First-principles data

SnBi2SrS6 (#146); r²SCAN+rVV10; rms displacement of S along c at 298 K 0.129 angstrom; r.m.s. amplitude of thermal vibration of S transverse to the c-axis at T = 298 K 0.124 angstrom
NbZnLaBaO6 (#1); r2SCAN; root mean square displacement (RMSD) of O along the crystallographic a axis at 298 K 0.093 angstrom; root mean square displacement (RMSD) of O along the crystallographic b axis at 298 K 0.095 angstrom; rms displacement of O along c at 298 K 0.094 angstrom
WOF3 (#19); r²SCAN+U; root mean square displacement (RMSD) of W along the crystallographic a axis at 298 K 0.082 angstrom; root mean square displacement (RMSD) of W along the crystallographic b axis at 298 K 0.074 angstrom; rms displacement of W along c at 298 K 0.076 angstrom; root mean square displacement (RMSD) of O along the crystallographic a axis at 298 K 0.105 angstrom; root mean square displacement (RMSD) of O along the crystallographic b axis at 298 K 0.090 angstrom; rms displacement of O along c at 298 K 0.099 angstrom
Ga2ZnSeS3 (#1); r2SCAN; root mean square displacement (RMSD) of Se along the crystallographic a axis at 298 K 0.093 angstrom; root mean square displacement (RMSD) of Se along the crystallographic b axis at 298 K 0.095 angstrom; rms displacement of Se along c at 298 K 0.099 angstrom; root mean square displacement (RMSD) of S along the crystallographic a axis at 298 K 0.096 angstrom; root mean square displacement (RMSD) of S along the crystallographic b axis at 298 K 0.096 angstrom; rms displacement of S along c at 298 K 0.092 angstrom
C40 TaSi2 (P6222); r2SCAN; rms displacement of Ta along c at 298 K 0.046 angstrom; r.m.s. amplitude of thermal vibration of Ta transverse to the c-axis at T = 298 K 0.047 angstrom; rms displacement of Si along c at 298 K 0.059 angstrom; r.m.s. amplitude of thermal vibration of Si transverse to the c-axis at T = 298 K 0.065 angstrom
ordered Mg0.5Zn0.5Se (#31); r²SCAN+rVV10; root mean square displacement (RMSD) of Mg along the crystallographic a axis at 298 K 0.121 angstrom; root mean square displacement (RMSD) of Mg along the crystallographic b axis at 298 K 0.118 angstrom; rms displacement of Mg along c at 298 K 0.124 angstrom; root mean square displacement (RMSD) of Zn along the crystallographic a axis at 298 K 0.119 angstrom; root mean square displacement (RMSD) of Zn along the crystallographic b axis at 298 K 0.118 angstrom
PdS2O7 (P21/c); r2SCAN; root mean square displacement (RMSD) of Pd along the crystallographic a axis at 298 K 0.092 angstrom; root mean square displacement (RMSD) of Pd along the crystallographic b axis at 298 K 0.094 angstrom; rms displacement of Pd along c at 298 K 0.096 angstrom; root mean square displacement (RMSD) of S along the crystallographic a axis at 298 K 0.093 angstrom; root mean square displacement (RMSD) of S along the crystallographic b axis at 298 K 0.090 angstrom; rms displacement of S along c at 298 K 0.094 angstrom
Cs3VO8C (#8); r2SCAN; root mean square displacement (RMSD) of C along the crystallographic a axis at 298 K 0.129 angstrom; root mean square displacement (RMSD) of C along the crystallographic b axis at 298 K 0.135 angstrom; rms displacement of C along c at 298 K 0.136 angstrom; root mean square displacement (RMSD) of O along the crystallographic a axis at 298 K 0.157 angstrom; root mean square displacement (RMSD) of O along the crystallographic b axis at 298 K 0.165 angstrom; rms displacement of O along c at 298 K 0.153 angstrom
ordered BeGeAs1.5P0.5 (#5); r2SCAN; root mean square displacement (RMSD) of Be along the crystallographic a axis at 298 K 0.090 angstrom; root mean square displacement (RMSD) of Be along the crystallographic b axis at 298 K 0.090 angstrom; rms displacement of Be along c at 298 K 0.090 angstrom; root mean square displacement (RMSD) of Ge along the crystallographic a axis at 298 K 0.075 angstrom; root mean square displacement (RMSD) of Ge along the crystallographic b axis at 298 K 0.077 angstrom; rms displacement of Ge along c at 298 K 0.077 angstrom
MgRh2IrO6 (R3); r2SCAN; rms displacement of O along c at 298 K 0.069 angstrom; r.m.s. amplitude of thermal vibration of O transverse to the c-axis at T = 298 K 0.064 angstrom
ZnHg2S3 (#36); r2SCAN; root mean square displacement (RMSD) of S along the crystallographic a axis at 298 K 0.118 angstrom; root mean square displacement (RMSD) of S along the crystallographic b axis at 298 K 0.118 angstrom; rms displacement of S along c at 298 K 0.119 angstrom
Li7TaO6 (R3); r2SCAN; rms displacement of Li along c at 298 K 0.109 angstrom; r.m.s. amplitude of thermal vibration of Li transverse to the c-axis at T = 298 K 0.104 angstrom; rms displacement of Ta along c at 298 K 0.057 angstrom; r.m.s. amplitude of thermal vibration of Ta transverse to the c-axis at T = 298 K 0.061 angstrom; rms displacement of O along c at 298 K 0.080 angstrom; r.m.s. amplitude of thermal vibration of O transverse to the c-axis at T = 298 K 0.078 angstrom
Al2GaP3 (#9); r2SCAN; root mean square displacement (RMSD) of P along the crystallographic a axis at 298 K 0.078 angstrom; root mean square displacement (RMSD) of P along the crystallographic b axis at 298 K 0.078 angstrom; rms displacement of P along c at 298 K 0.078 angstrom
In4CdSb4Se (#160); r²SCAN+rVV10; rms displacement of Cd along c at 298 K 0.135 angstrom; r.m.s. amplitude of thermal vibration of Cd transverse to the c-axis at T = 298 K 0.155 angstrom; rms displacement of In along c at 298 K 0.137 angstrom; r.m.s. amplitude of thermal vibration of In transverse to the c-axis at T = 298 K 0.136 angstrom; rms displacement of Sb along c at 298 K 0.126 angstrom; r.m.s. amplitude of thermal vibration of Sb transverse to the c-axis at T = 298 K 0.128 angstrom
HgCu2GeTe3S (#8); r²SCAN+rVV10; root mean square displacement (RMSD) of Ge along the crystallographic a axis at 298 K 0.104 angstrom; root mean square displacement (RMSD) of Ge along the crystallographic b axis at 298 K 0.103 angstrom; rms displacement of Ge along c at 298 K 0.099 angstrom; root mean square displacement (RMSD) of Te along the crystallographic a axis at 298 K 0.111 angstrom; root mean square displacement (RMSD) of Te along the crystallographic b axis at 298 K 0.107 angstrom; rms displacement of Te along c at 298 K 0.111 angstrom
VZnO3F (#11); r2SCAN; root mean square displacement (RMSD) of O along the crystallographic a axis at 298 K 0.095 angstrom; root mean square displacement (RMSD) of O along the crystallographic b axis at 298 K 0.097 angstrom; rms displacement of O along c at 298 K 0.086 angstrom; root mean square displacement (RMSD) of F along the crystallographic a axis at 298 K 0.084 angstrom; root mean square displacement (RMSD) of F along the crystallographic b axis at 298 K 0.095 angstrom; rms displacement of F along c at 298 K 0.111 angstrom
BaBePO4F (#9); r2SCAN; root mean square displacement (RMSD) of F along the crystallographic a axis at 298 K 0.100 angstrom; root mean square displacement (RMSD) of F along the crystallographic b axis at 298 K 0.100 angstrom; rms displacement of F along c at 298 K 0.117 angstrom
Cu2ZnSiTeS3 (Cm); r2SCAN; root mean square displacement (RMSD) of Si along the crystallographic a axis at 298 K 0.083 angstrom; root mean square displacement (RMSD) of Si along the crystallographic b axis at 298 K 0.086 angstrom; rms displacement of Si along c at 298 K 0.084 angstrom; root mean square displacement (RMSD) of Te along the crystallographic a axis at 298 K 0.087 angstrom; root mean square displacement (RMSD) of Te along the crystallographic b axis at 298 K 0.096 angstrom; rms displacement of Te along c at 298 K 0.092 angstrom
Mn(SeO4)2 (C2/m); r²SCAN+rVV10; root mean square displacement (RMSD) of Mn along the crystallographic a axis at 298 K 0.123 angstrom; root mean square displacement (RMSD) of Mn along the crystallographic b axis at 298 K 0.134 angstrom; rms displacement of Mn along c at 298 K 0.078 angstrom; root mean square displacement (RMSD) of Se along the crystallographic a axis at 298 K 0.118 angstrom; root mean square displacement (RMSD) of Se along the crystallographic b axis at 298 K 0.134 angstrom; rms displacement of Se along c at 298 K 0.087 angstrom
ordered CdGeAs1.5P0.5 (#5); r²SCAN+rVV10; root mean square displacement (RMSD) of Cd along the crystallographic a axis at 298 K 0.129 angstrom; root mean square displacement (RMSD) of Cd along the crystallographic b axis at 298 K 0.121 angstrom; rms displacement of Cd along c at 298 K 0.122 angstrom; root mean square displacement (RMSD) of Ge along the crystallographic a axis at 298 K 0.091 angstrom; root mean square displacement (RMSD) of Ge along the crystallographic b axis at 298 K 0.094 angstrom; rms displacement of Ge along c at 298 K 0.095 angstrom
Ag5PS4Cl2 (#38); r2SCAN; root mean square displacement (RMSD) of Ag along the crystallographic a axis at 298 K 0.204 angstrom; root mean square displacement (RMSD) of Ag along the crystallographic b axis at 298 K 0.220 angstrom; rms displacement of Ag along c at 298 K 0.240 angstrom; root mean square displacement (RMSD) of P along the crystallographic a axis at 298 K 0.112 angstrom; root mean square displacement (RMSD) of P along the crystallographic b axis at 298 K 0.111 angstrom; rms displacement of P along c at 298 K 0.116 angstrom
MoV2TiO6 (#146); r²SCAN+U; rms displacement of O along c at 298 K 0.076 angstrom; r.m.s. amplitude of thermal vibration of O transverse to the c-axis at T = 298 K 0.074 angstrom
NH4VO(PO4)·H2O (#4); r²SCAN+U+rVV10; root mean square displacement (RMSD) of N along the crystallographic a axis at 298 K 0.124 angstrom; root mean square displacement (RMSD) of N along the crystallographic b axis at 298 K 0.135 angstrom; rms displacement of N along c at 298 K 0.137 angstrom; root mean square displacement (RMSD) of H along the crystallographic a axis at 298 K 0.188 angstrom; root mean square displacement (RMSD) of H along the crystallographic b axis at 298 K 0.188 angstrom; rms displacement of H along c at 298 K 0.206 angstrom
Cu2CdGeSe2S2 (C2); r2SCAN; root mean square displacement (RMSD) of Cu along the crystallographic a axis at 298 K 0.132 angstrom; root mean square displacement (RMSD) of Cu along the crystallographic b axis at 298 K 0.131 angstrom; rms displacement of Cu along c at 298 K 0.132 angstrom; root mean square displacement (RMSD) of Cd along the crystallographic a axis at 298 K 0.132 angstrom; root mean square displacement (RMSD) of Cd along the crystallographic b axis at 298 K 0.121 angstrom; rms displacement of Cd along c at 298 K 0.120 angstrom
Ga2Te2Se (#9); r²SCAN+rVV10; root mean square displacement (RMSD) of Se along the crystallographic a axis at 298 K 0.108 angstrom; root mean square displacement (RMSD) of Se along the crystallographic b axis at 298 K 0.120 angstrom; rms displacement of Se along c at 298 K 0.102 angstrom
MnP2O8 (#15); r²SCAN+U; root mean square displacement (RMSD) of Mn along the crystallographic a axis at 298 K 0.060 angstrom; root mean square displacement (RMSD) of Mn along the crystallographic b axis at 298 K 0.064 angstrom; rms displacement of Mn along c at 298 K 0.076 angstrom; root mean square displacement (RMSD) of P along the crystallographic a axis at 298 K 0.064 angstrom; root mean square displacement (RMSD) of P along the crystallographic b axis at 298 K 0.069 angstrom; rms displacement of P along c at 298 K 0.072 angstrom
RuSrF6 (#5); r2SCAN; root mean square displacement (RMSD) of Sr along the crystallographic a axis at 298 K 0.100 angstrom; root mean square displacement (RMSD) of Sr along the crystallographic b axis at 298 K 0.108 angstrom; rms displacement of Sr along c at 298 K 0.100 angstrom; root mean square displacement (RMSD) of Ru along the crystallographic a axis at 298 K 0.093 angstrom; root mean square displacement (RMSD) of Ru along the crystallographic b axis at 298 K 0.108 angstrom; rms displacement of Ru along c at 298 K 0.101 angstrom
CrMn2GeS6 (#146); r2SCAN; rms displacement of Mn along c at 298 K 0.087 angstrom; r.m.s. amplitude of thermal vibration of Mn transverse to the c-axis at T = 298 K 0.084 angstrom; rms displacement of Cr along c at 298 K 0.081 angstrom; r.m.s. amplitude of thermal vibration of Cr transverse to the c-axis at T = 298 K 0.079 angstrom; rms displacement of Ge along c at 298 K 0.102 angstrom; r.m.s. amplitude of thermal vibration of Ge transverse to the c-axis at T = 298 K 0.097 angstrom
LiAsSe2 (#9); r2SCAN; root mean square displacement (RMSD) of Li along the crystallographic a axis at 298 K 0.185 angstrom; root mean square displacement (RMSD) of Li along the crystallographic b axis at 298 K 0.192 angstrom; rms displacement of Li along c at 298 K 0.198 angstrom; root mean square displacement (RMSD) of As along the crystallographic a axis at 298 K 0.123 angstrom; root mean square displacement (RMSD) of As along the crystallographic b axis at 298 K 0.115 angstrom; rms displacement of As along c at 298 K 0.115 angstrom
Ag2HgSiSeS3 (Cm); r2SCAN; root mean square displacement (RMSD) of Si along the crystallographic a axis at 298 K 0.102 angstrom; root mean square displacement (RMSD) of Si along the crystallographic b axis at 298 K 0.103 angstrom; rms displacement of Si along c at 298 K 0.108 angstrom; root mean square displacement (RMSD) of Se along the crystallographic a axis at 298 K 0.117 angstrom; root mean square displacement (RMSD) of Se along the crystallographic b axis at 298 K 0.192 angstrom; rms displacement of Se along c at 298 K 0.137 angstrom
La2(C3H2O6)3·6H2O (#155); r²SCAN+rVV10; rms displacement of O along c at 298 K 0.159 angstrom; r.m.s. amplitude of thermal vibration of O transverse to the c-axis at T = 298 K 0.156 angstrom
ordered Ga0.5Al0.5Sb0.5As0.5 (#160); r²SCAN+rVV10; rms displacement of As along c at 298 K 0.096 angstrom; r.m.s. amplitude of thermal vibration of As transverse to the c-axis at T = 298 K 0.095 angstrom